When the (110) facet of C4Nb4Ta (I4/m, No. 87) (terminated by Ta over NbC) is calculated with DFT-r2SCAN, the work function φ is 3.16 eV.

When the (101) facet of FePd7 (I4/mmm, No. 139) (terminated by half a plane of Fe over Pd) is calculated with DFT-r2SCAN, the work function φ is 4.67 eV.